Formula & Functional & Largest squared coupling factor of the thickness-shear mode [%] & Highest e31,f of a substrate-clamped film [C m⁻²] & (e31,f²/ε)_max [GPa] \\
\hline
melilite-type BeCa2O7Si2 & r2SCAN & 6.0 & 0.59 & 4.6 \\